| Compound | System | Theory | Product Zr-Cl bond length (new bond) [Å] |
|---|---|---|---|
| fluorinated monoclinic ZrO2(001), with 7.5 bridging F per nm² | etch step *ZrF2 + HCl(g) → *ZrF2-Cl + H (on 1 O) (HCl splitting its H-Cl bond), lateral cell size: 1.07 nm² | r²SCAN+rVV10 | 2.46 |